DFT results

Task: estimate the AM05 result for a chlorine-for-carbon substitution (Cl_C) (next to 6 Zr) in C4TiZr3 [Pm-3m] (substituted fraction x = 1/16).
Answer: density of states within about 0.4 eV of the Fermi energy 0.234 states/eV per atom